Crystal, Symmetry, Method, Remark, Average distance from each atom to its closest neighbor [Å], Cell parameter along the b axis [Å], Lattice parameter c [Å], ⟨d⟩ from the Y site to its 8 NNs [Å]
LaYF6, "P2/m, No. 10", DFT-PBE, doubtful, 2.311, 4.107, 7.106, 2.341